First-principles data

DFT-r2SCAN gives a Ga atom (bonded to 4 O; 2.52 Å from the defect) at an O vacancy holding two H (charge 0; as two H on metals; the missing O was bonded to 1 In and 2 Ga; nearest metals Ga at 1.6 Å, In at 2.2 Å, Ga at 2.5 Å, Zn at 2.9 Å and Ga at 3.6 Å) in amorphous InGaZnO4 with a low mass density of 5.53 g cm⁻³ (remark: such values missed their lab check; a learned potential made the glass) a ⁷¹Ga quadrupole coupling C_Q (eQV_zz/h) of 18.0 MHz and a ηQ of 0.63.